Computed values

| Compound | Symmetry | Case | Functional | Remark | Result |
|---|---|---|---|---|---|
| amorphous InGaZnO4 cooled from the melt at 270 K/ps | - | O atom (bonded to 1 In, 1 Ga and 2 Zn; 3.69 Å from the defect) at interstitial H (charge +1; as a hydroxyl; nearest metals Ga at 2.3 Å, Zn at 2.5 Å, Zn at 2.7 Å, In at 2.8 Å and In at 3.5 Å) | LAK on r2SCAN geometries | such values missed their lab check; a learned potential made the glass; includes a lasting rearrangement of the glass | nuclear quadrupole coupling constant C_Q of ¹⁷O 2.69 MHz |
| the aqueous cleavage of the Si-O bond of Si(OH)3-OH by HF with HCl | - | 3 further explicit waters, etchant at 1 mol/L, its parts already together, an alternative to the lowest path found, associative path | ωB97M-V/C-PCM//B3LYP-D4 | this method missed its lab check | Gibbs free energy barrier at 25 °C (largest rise from the reactants or any preceding minimum) 67.4 kJ/mol |
| two-layer vdW heterostructure stacked AbA BcB with WSe2 beneath WSSe (Se-W-S from the bottom) | - | site order bottom to top, uppercase = anion, coherently strained layers | optB86b-vdW | not checked against measurements; sensitive to the choice of valence shells | vdW gap d_vdW (atomic plane to atomic plane) 3.229 angstrom |
| Si(110) with a full monolayer of H, one bound to each top Si atom | - | Si atom (in C3H9Si; bonded to 3 C, and to Si of the surface) of the adsorbed product of the step Si-H* + SiMe3(NMe2) → Si-SiMe3* + HNMe2, θ = 0.80 nm⁻² | r2SCAN on r2SCAN+rVV10 geometries | the product may have lower forms | net Bader charge of the silicon atom in the ground state 2.26 e; Bader charge of Si with the core hole (hole charge included) 1.03 e; number of electrons gained by the adsorbate on core-hole formation from Bader analysis, which overestimates the charge transfer 0.91 |
| the gas-phase reaction SiH4 + H2O → SiH3(OH) + H2 | - | - | CCSD(T)//PBE0-D3(BJ) | - | molar enthalpy of reaction, Δ_rH_m, at 298 K -69.5 kJ/mol |
| SiO2 | P3121, #152 | low-quartz structure, shear plane (0001), shear direction [-12-10], all other stresses zero | RPBE | the indices depend on the axes' setting, which may be turned 180° about c from the usual one; past the first instability in r2SCAN | τ_true at shear strain γ = 14% 7.77 GPa; τ_true at shear strain γ = 17.5% 10.3 GPa; τ_true at shear strain γ = 21% 12.7 GPa; τ_true at shear strain γ = 24.5% 14.9 GPa |
| the gas-phase dissociative electron attachment e⁻ + SnBr3I → SnBr3 + I⁻ | - | - | ωB97M-V//ωB97X-D3(BJ) | not checked against measurements | thermodynamic threshold energy at 0 K -0.65 eV |
| adsorbed cobalt cluster of 6 atoms on the clean Ta-terminated θ-TaN(0001) surface | - | minimum-energy piled-up or vertical arrangement | GGA-PBEsol | - | minimum intra-cluster Co-Co bond length 2.18 angstrom; distance to the nearest surface Ta atom 2.40 angstrom; net atomic charge summed over the cluster, Bader method -2.10 e; ms of the cluster (Hirshfeld, net) 7.5 Bohr magnetons; metal–support adhesion energy of the whole cluster, with the free cluster held in its adsorbed shape (positive if bound) 16.63 eV |
| aqueous equilibrium [Co(SO4)(H2O)5] + SO4²⁻ ⇌ [Co(SO4)2(H2O)4]²⁻ + H2O | - | ligand, in any protonation state: sulfate | PBE0-D3(BJ)/SMD//B3LYP-D4 with no outer waters | the same calculation in ωB97M-V/SMD missed its lab check; the method's mean absolute error on like measurements is 8.8 log units | log10 of the complex formation constant at 25 °C 7.6 |
| hydroxylated (0001) surface of α-Al2O3 with a bridging OH density of 15.3 nm⁻² | - | reaction O-H* + (O)2AlMe* → (O)3Al* + CH4 (later ligand exchange; following O-H* + AlMe3 → O-AlMe2* + CH4 and then O-H* + O-AlMe2* → (O)2AlMe* + CH4; the grafted Al is bonded to one Al, two O and one OH of the surface), surface cell area 1.37 nm² | ωB97M-V//r2SCAN+rVV10 | not checked against measurements | reaction energy with products at infinite separation 1.86 eV; reaction energy to separated products at the most favourable site found 1.43 eV |
| Ti(C6H6) adsorbed on Al-terminated Al3Ti(110) | - | - | r2SCAN+rVV10//rev-vdW-DF2 | the same calculation in rev-vdW-DF2 missed its lab check | E_f [reference phases: Ti(s), CH4(g), H2(g)] 5.46 eV |
| the Σ3 (55-4)/(-1-18)[1-10] asymmetric tilt grain boundary in bcc Mo | - | - | RPBE | not checked against measurements | ideal work of separation 4.78 J/m^2 |
| the reaction cyclo[CH2CH2CH2CH2CH2CH2CH2CH2]* → cyclo[CH2CH2CH2CH2CH2CH2CH2CH]* + H* on Cu(111) | - | - | harmonic transition-state theory on r2SCAN+rVV10//rev-vdW-DF2 | the same calculation in rev-vdW-DF2 missed its lab check on barriers | log10 k_fwd (s⁻¹) at 200 °C -1.0; log10 k_fwd (s⁻¹) at 300 °C 1.4; log10 k_fwd (s⁻¹) at 400 °C 3.1; log10(k_rev/s⁻¹) at 300 °C, per site at unit coverages 8.7; reactive sticking coefficient at 300 °C (log10) -8.0 |
| Rb + Ta system (two neutral atoms in free space) | - | lowest-lying state found, unrestricted orbitals | scalar-relativistic Hartree-Fock | unlike r2SCAN's | net unpaired electron count at an internuclear distance of 1.2 Å 4; net unpaired electron count at an internuclear distance of 2 Å 6; net unpaired electron count at an internuclear distance of 2.2 Å 6; net unpaired electron count at an internuclear distance of 2.4 Å 6; net unpaired electron count at an internuclear distance of 2.6 Å 6 |
| AlN(0001), with NH2 on three in four of the top Al atoms and NH3 on the rest | - | reaction N-H* + MoO2Br2 → N-MoO2Br* + HBr, 1.00 nm² cell | HSE06-D3(BJ)//r2SCAN+rVV10 | r2SCAN+rVV10 missed its lab check on barriers; includes a surface proton's move; the polar slab has an unscreened field | activation energy from the adsorbed state 0.72 eV |
| oxygen interstitial defect in a-In-Zn-O, In/Zn = 1/2 | - | at a site where it rests at charge 0 as a peroxide ion, with O bonded to Zn at 2.05 Å, Zn at 2.05 Å, Zn at 2.09 Å, and O bonded to Zn at 2.04 Å, In at 2.19 Å | HSE06 (relaxed in HSE06) | a learned potential made the glass; not checked against measurements, and a related check on crystals missed; one site in one model | correlation energy U including structural relaxation -1.74 eV |
| polar orthorhombic Hf0.5Zr0.5O2 containing Si on 3.12% of cation sites and uncompensated V_O on 3.12% of O sites | - | no applied stress, one SQS realization with cell contents Zr16Hf15SiO62 | r²SCAN | not checked against measurements | orientationally averaged static dielectric constant, clamped cell 24.2; mean optical dielectric constant 5.24; low-frequency dielectric constant along [100], the long axis, at constant strain 21.1; κ along b (static, fixed strain) 25.2; εcc(0) at fixed strain, c being the polar axis 26.4 |
| transition state in the aqueous cleavage of the Ge-Ge bond of GeH2(GeH3)-GeH3 (a cluster model of germanium) by HF | - | 3 further explicit waters, etchant at 1 mol/L, direct path with no adduct; at this point: Ge-F forms, Ge-Ge breaks and 4 H transfers | ωB97M-V/SMD//B3LYP-D4 | - | Wiberg bond order (WBO) of the germanium–germanium bond to the leaving group 0.11; IAO partial charge of the central Ge 0.68 e; IAO atomic charge on the departing Ge atom -0.21 e; Wiberg bond order of the Ge–F bond being formed 0.52 |
| P + Cl system (two neutral atoms in free space) | - | interaction energy as a fraction of the bare internuclear repulsion, lowest state identified | scalar-relativistic r2SCAN | not checked against measurements | screening function χ at an internuclear separation of 1 Å 0.0198; screening function χ at an internuclear separation of 1.1 Å 0.0137; screening function χ at an internuclear separation of 1.2 Å 0.00888; screening function χ at an internuclear separation of 1.3 Å 0.00537; screening function χ at an internuclear separation of 1.4 Å 0.00286; screening function χ at an internuclear separation of 1.5 Å 0.00110 |
| wurtzite-structure Ga0.75Sc0.25N with 2.08% of its cation sites occupied by Lu | - | no applied stress, one SQS realization with cell contents Ga35Sc12LuN48 | HSE | not checked against measurements | static dielectric constant perpendicular to c at fixed strain 10.12; c-axis static dielectric constant, strain-clamped 12.28 |
| amorphous Ga-Zn oxide (Ga:Zn = 2:1) | - | Ga atom (neighbours O at 1.83, 1.87 and 1.94 Å; H at 1.56 Å; nearest metal Zn at 2.85 Å; 1.56 Å from the defect) at an O vacancy holding two H (charge 0; as two H on metals; the missing O was bonded to 3 Ga; nearest metals Ga at 1.6 Å, Ga at 2.2 Å, Ga at 3.1 Å, Zn at 3.2 Å and Ga at 3.3 Å) | HSE06 ΔSCF on r2SCAN geometries | not checked against measurements; a learned potential made the glass | core-electron binding energy shift ΔCEBE of Ga 2p from the Ga mean in the defect-free film 0.09 eV |
| SiCl3CH3 on the silicon-terminated (021) surface of C49-phase TiSi2 (lattice parameters a < c < b) | - | - | optB88-vdW//rev-vdW-DF2 | the same calculation in rev-vdW-DF2 missed its lab check | adsorption energy, with more negative values meaning stronger binding -0.49 eV; formation energy referenced to gas-phase CH4, SiH4, HCl and H2 -2.95 eV |
| the aqueous cleavage of the Si-N bond of Si(NH2)2-NH in the ring Si(NH2)2NH(SiH2NH) (a cluster model of silicon nitride) by F⁻ | - | 3 further explicit waters, etchant at 1 mol/L, associative path | LC-ωPBE-D3(BJ)/SMD//B3LYP-D4 | this method missed its lab check; in ωB97M-V/SMD it lies below a neighboring minimum, so is no barrier from that side | Gibbs free energy of TS3 (Si-N bond cleavage and H transfer) relative to the separated reactants at 25 °C 23.5 kJ/mol |
| fcc Ir | Fm-3m | Fe on Ir's site | r²SCAN | - | solute local moment 3.2 Bohr magnetons; defect-induced change in total magnetic moment 3.6 Bohr magnetons |